C on O's site with added H near the interface of amorphous HfO2 on amorphous InGaZnO4, 0.9 Å into the amorphous InGaZnO4 from interface 1
functional: HISS
remark: one site in one model; the passivant doesn't stay bonded at the defect; includes a wider rearrangement of the stack; an unsure charge correction; its depth differs with its charge; the same calculation in HSE06 missed its lab check
transition level above valence band of amorphous InGaZnO4 (+7/+5): 2.53 eV

C in Fd-3m, substitutional Na dopant, charge -1, spin 1, about C2v symmetry, nucleus: C with 3 C at 1.47 to 1.48 Å and 1 Na at 1.87 Å, with the most spin, mean of 2 alike
functional: DFT-HSE06
principal ¹³C hyperfine value (smallest in size): 8.55 MHz
principal ¹³C hyperfine value (middle in size): 8.77 MHz
principal ¹³C hyperfine value (largest in size): 119 MHz
core-polarization part of the isotropic ¹³C hyperfine coupling: -44.1 MHz

diffusion of the interstitial O along the coincidence interface of NiAl(110) with Ru(0001), 8:15 surface unit cells, twist angle 30°, in-plane strain in Ru of -0.2% and -2.2%
functional: DFT-PBEsol
remark: the same calculation in r2SCAN missed its lab check; an idealized interface
segregation energy from the same defect in bulk NiAl (negative if bound): -0.68 eV

TaP in I4₁md, unsupported (001) film with a thickness of 0.57 nm, made, 4 atomic layers thick, inequivalent surfaces, Ta-terminated top covered by an ordered oxygen overlayer at 9 atoms nm⁻²
functional: DFT-r2SCAN
relaxed interlayer spacing (layers 1 and 2 from the top): 1.176 Å
relaxed interlayer spacing (layers 2 and 3 from the top): 1.838 Å
relaxed interlayer spacing (layers 3 and 4 from the top): 0.997 Å

CF adsorbed on N-precovered Ru(0001) with 5.9 N atoms per nm², simulation cell of 1.02 nm² in the surface plane
functional: rev-vdW-DF2
remark: this method missed its lab check on clean surfaces
formation energy (against CH4(g), HF(g) and H2(g)): 1.57 eV
change in adsorption energy from the clean surface (positive if weaker): 0.53 eV

monoclinic ZrO2 in P21/c, N on O's site next to N on O's site, charge +2, spin 1, on the O site with 3 Zr at a mean 2.09 Å and the O site with 3 Zr at a mean 2.09 Å, about C1 symmetry, nucleus: Zr with 5 O at 2.03 to 2.17 Å and 2 N at 2.23 to 2.38 Å, 2.23 Å from the atom with the most spin
functional: r2SCAN on HSE06 geometries
remark: the ground state is unsure
net spin on the atom (in its Voronoi cell): 0.099 electrons

non-crystalline La₂Si₂O₇, reaction Si-O + HCl → Si-Cl + H-O of one molecule with one Si-O bond, for one representative 1.66 Å Si–O bond, attacked Si coordinated by 4 O, leaving O by 2 Si, Si–O–Si angle 118°
functional: r2SCAN+rVV10
remark: this method missed its lab check on reaction energies; a learned potential made the glass; other bonds change too; the search is unsure in glasses with a metal; the molecule splits at another bond first
free energy of reaction (each gas at 1 bar, 25 °C): 1.87 eV
free energy of reaction (each gas at 1 bar, 400 °C): 2.48 eV
free energy of reaction (each gas at 1 bar, 900 °C): 3.27 eV

diffusion of Cl along the Rh(111)–α-Al₂O₃(0001) coincidence boundary, Al₂O₃ being Al-terminated, near-coincidence 3:1 cell, rotated through 30°, Al₂O₃ layer under -2.2% and -2.2% in-plane strain
functional: DFT-r2SCAN
remark: this method missed its lab check; an idealized interface; the cell's two interfaces act on each other across the thin layer
segregation energy from its most stable site in bulk Rh (negative if bound): -2.15 eV

α-cristobalite SiO₂(101) with a single-silanol density of 4.9 nm⁻², band of the symmetric Al-O stretch of OH bonded to Al (mixed with the Al-O stretch of O bonded to Al and Si; bend of OH bonded to Al; one mode per cell) at the reacting site before the step Al-O-H* + Hf(NMe2)4 → Al-O-Hf(NMe2)3* + HNMe2 (earlier: AlMe3 monomer binds at O-H and loses Me as CH4, then H2O replaces the grafted group's Me with OH, releasing CH4 (twice)), lateral cell size 1.6 nm²
functional: DFT-PBEsol
remark: not checked against measurements; less sure, as it couples to atoms that were held; rough, from few k-points
infrared intensity (per cell, summed over both in-plane directions): 35 km/mol

HfZrO₄ in Pc, La replacing Hf, N↑ − N↓ equivalent to 2 μB at q = +1 and 1 μB at q = 0
functional: DD-r2SCAN
remark: the same atoms are lower as another defect; such values missed their lab check
vertical emission energy if radiative (electron capture at charge +1): 3.92 eV

MgO, Al–Ti complex (Al_Mg–Ti_Mg), charge 0, spin 3/2, about C2v symmetry, nucleus: Mg with 6 O at 2.09 to 2.33 Å, 2.95 Å from the atom with the most spin, mean of 2 alike
functional: DFT-HSE06
quadrupole coupling eQVzz/h of ²⁵Mg: 6.07 MHz
field-gradient asymmetry η: 0.18
net spin on the atom (in its Voronoi cell): 0.036 electrons
net s spin on the atom (in its PAW sphere): 0.002 electrons
net p spin on the atom (in its PAW sphere): 0.002 electrons
net d spin on the atom (in its PAW sphere): 0.002 electrons

luzonite-type Ga₃AlAs₄, Si replacing Al, atomically ordered alloy, each species in equilibrium with its pure elemental phase
functional: DFT-HSE06
remark: not checked against measurements
formation energy with Fermi level in mid gap: 1.28 eV
most stable charge with Fermi level in mid gap: 1 e
formation energy with Fermi level at valence band top (charge +1): 0.45 eV

GaN, F–S complex (F_N–S_N), N↑ − N↓ equivalent to 1 μB at q = +2 and 0 μB at q = +1
functional: HISS
remark: one charge is never the lowest (negative U); the pair isn't bound at some charges; such values missed their lab check
relaxation energy (charge +2, from the geometry of charge +1): 1.15 eV
Huang Rhys factor (charge +2, from the geometry of charge +1): 47
effective phonon energy (charge +2, along the +2/+1 configuration coordinate): 22 meV
relaxation energy (charge +1, from the geometry of charge +2): 1.25 eV
Huang Rhys factor (charge +1, from the geometry of charge +2): 38
effective phonon energy (charge +1, along the +2/+1 configuration coordinate): 31 meV

reaction Mo((CH3)3CN)2(N(CH3)2)2* → Mo((CH3)3CN)2(N(CH3)2)* + N(CH3)2* on Mo(321) precovered with 1.8 (CH3)3CN per nm², simulation cell of 1.67 nm² in the surface plane
functional: rev-vdW-DF2
remark: this method missed its lab check on clean surfaces' barriers
energy of the transition state relative to the gas-phase reactant: -3.24 eV
energy of the transition state less that on the clean surface, both relative to the gas: 1.18 eV

HfO2 in Pca21, F on O's site next to Y on Hf's site, charge -1, spin 1/2, on the O site with 3 Hf at a mean 2.10 Å, about C1 symmetry, nucleus: O with 4 Hf at 2.12 to 2.21 Å, 2.13 Å from the atom with the most spin
functional: r2SCAN on HSE06 geometries
remark: this charge is never the stable one; the electron may be partly the host's own
quadrupole coupling eQVzz/h of ¹⁷O: 0.85 MHz
net spin on the atom (in its Voronoi cell): 0.094 electrons

anatase-phase TiO₂ in which 1 Gd and 1 Ta replace Ti atoms in a cell of 16 formula units, lowest-energy config. found, stress σ = 0
functional: DFT-PBEsol
remark: the same calculation in r2SCAN+rVV10 missed its lab check; the rutile cell can't hold a distortion that may lower it; these methods wrongly put other TiO2 phases below rutile
energy relative to the rutile phase: -50.6 meV per formula unit

amorphous indium gallium zinc oxide with an atomic ratio of In:Ga:Zn = 5:1:6, metal with a share of the trapped electrons at an O vacancy holding one H (charge -1; with two electrons trapped on metals)
functional: LAK ΔSCF on r2SCAN geometries
remark: not checked against measurements; a learned potential made the glass; most sites may ionize in a larger cell; some sites aren't minima in HSE06; some sites include a lasting rearrangement of the glass; most sites are probably less stable than at charge +1
scatter (1σ) of the core-level In 3d binding-energy shift (over 29 sites where that is In): 0.28 eV

clean (110)-oriented InAs surface, reaction Bi (adatom) + As (top layer) → Bi (top layer) + As (adatom) (an adatom's exchange into the top layer), 1.57 nm² slab cell
functional: transition-state theory on HSE06-D3(BJ)//r2SCAN+rVV10
remark: not checked against measurements
log10 of the rate constant of crossing the barrier in s⁻¹ (400 °C): 6.0
log10 of the rate constant of crossing the barrier in s⁻¹ (550 °C): 7.2
log10 of the rate constant of crossing the barrier in s⁻¹ (700 °C): 8.0

gas-phase reaction Ta(CH₃O)₂(OH)₃ + H₂O → Ta(CH₃O)(OH)₄ + CH₃OH
functional: ωB97X-D3(BJ)
reaction entropy at 298 K and 1 bar: 17.6 J/(mol K)
zero-point contribution to the reaction enthalpy: 2.5 kJ/mol

amorphous In-Zn oxide (In:Zn = 2:1), In atom (bonded to 6 O; 3.61 Å from the defect) at two interstitial H from a split H2 (charge 0; as one H on metal and a hydroxyl; the metals nearest to either H are Zn at 1.6 Å, Zn at 2.4 Å, In at 2.5 Å, Zn at 2.6 Å and In at 2.7 Å)
functional: HSE06 on r2SCAN geometries
remark: such values missed their lab check, which had only other elements; a learned potential made the glass
quadrupole coupling C_Q of ¹¹⁵In: -203 MHz

bare rhodium (111) substrate, band of the antisymmetric C-H stretch of CH3 bonded to O (2 modes per cell) at the reacting site before the step OMe* → O* + CH3* (earlier: OMe is adsorbed alone), lateral cell size 1.0 nm²
functional: rev-vdW-DF2
remark: such values missed their lab check in r2SCAN+rVV10
harmonic wavenumber (intensity-weighted mean): 3009 cm-1

isolated Ti adatom on Ir(111) under 1.5% biaxial tensile strain
functional: RPBE
remark: not checked against measurements
hopping diffusion barrier in the easiest direction: 0.416 eV

product complex of the gas-phase ligand exchange Sb(N(CH3)2)3 + Al(CH3)3 → Sb(N(CH3)2)2(CH3) + Al(N(CH3)2)(CH3)2, S = 0
functional: PW6B95-D3(BJ)//ωB97X-D3(BJ)
remark: not checked against measurements
enthalpy at 298 K relative to the separated reactants: -198.1 kJ/mol

amorphous indium gallium zinc oxide with an atomic ratio of In:Ga:Zn = 1:1:4, O atom (bonded to 1 Ga and 3 Zn; 2.54 Å from the defect) at interstitial H (charge -1; as H on metal; nearest metals Zn at 1.6 Å, Zn at 1.8 Å, Zn at 2.7 Å, Zn at 3.0 Å and Ga at 3.1 Å)
functional: DFT-r2SCAN
remark: such values missed their lab check; a learned potential made the glass; usually not the lowest form at this charge
quadrupole coupling C_Q of ¹⁷O: -2.75 MHz
field-gradient asymmetry η: 0.47